Calculated properties

Q: What does DFT-PBEsol give for the (001) surface of rock-salt ZrN (Fm-3m) (9.2 Å film) (remark: doubtful: it includes the strain energy of another functional's geometry)?
A: The surface energy γ is 1.8 J/m^2.

Task: estimate the DFT (LDA) result for the (001) surface of CdAl5 (P2/m) (21.6 Å film) (remark: doubtful: it includes the strain energy of another functional's geometry).
Answer: surface energy γ 1.0 J/m^2

Q: What does DFT-PBEsol give for the (11$\bar{2}$0) surface plane of LiGaGe (P6$_{3}$mc, #186) (film thickness 6.3 Å)?
A: The surface energy γ is 0.8 J/m^2.

Q: What does MEAM (force field) give for the (001) surface plane of CoFe (Imma, #74) (film thickness 4.0 Å)?
A: The surface energy γ is 2.4 J/m^2.

Task: estimate the RPBE result for the (010) surface of Pt2GeSi (P21/m) (7.4 Å film) (remark: doubtful: it includes the strain energy of another functional's geometry).
Answer: surface energy γ 1.2 J/m^2

Q: What does SevenNet-l3i5 (machine-learned potential) give for the (11$\bar{2}$0) surface plane of hexagonal NbB$_{2}$ (film thickness 6.2 Å)?
A: The surface energy γ is 1.9 J/m^2.

Task: estimate the PET-MAD-S 1.6 (machine-learned potential) result for the (10-10) surface of K2GeF6 (P-3m1) (9.7 Å film).
Answer: surface energy γ 0.3 J/m^2

Task: estimate the r2SCAN+rVV10 result for the (11$\bar{2}$0) surface plane of Al$_{3}$As$_{2}$Sb (P3m1, #156) (film thickness 10.3 Å) (remark: doubtful: it includes the strain energy of another functional's geometry).
Answer: surface energy γ 0.8 J/m^2

Q: What does vdW-DF-cx give for the (010) surface plane of Al$_{3}$InN$_{4}$ (Cm, #8) (film thickness 6.4 Å) (remark: doubtful: it includes the strain energy of another functional's geometry)?
A: The surface energy γ is 2.2 J/m^2.

Task: estimate the DFT-PBE result for the (100) surface plane of In$_{3}$NPAs (Imm2, #44) (film thickness 6.0 Å) (remark: doubtful: it includes the strain energy of another functional's geometry).
Answer: surface energy γ 0.6 J/m^2

Task: estimate the DFT (r2SCAN) result for the (100) surface of PtNiGeSi (P21) (9.7 Å film) (remark: doubtful: it includes the strain energy of another functional's geometry).
Answer: surface energy γ 0.7 J/m^2

Q: What does PET-MAD-S 1.6 (machine-learned potential) give for the (11-20) surface of TiHfCN (R3m) (6.3 Å film)?
A: The surface energy γ is 3.4 J/m^2.

Q: What does DFT-PBE give for the (001) surface plane of FeB-type TiSi (film thickness 10.0 Å)?
A: The surface energy γ is 2.4 J/m^2.

Q: What does DFT-PBEsol give for the (010) surface plane of monoclinic YNbO$_{4}$ (film thickness 10.9 Å)?
A: The surface energy γ is 1.3 J/m^2.

Q: What does PET-OMat-S (machine-learned potential) give for the (11-20) surface of Ti2AlN (P63/mmc) (6.0 Å film)?
A: The surface energy γ is 2.2 J/m^2.

Task: estimate the DFT-PBE result for the (111) surface of LuGa3 (Pm-3m) (12.2 Å film).
Answer: surface energy γ 0.9 J/m^2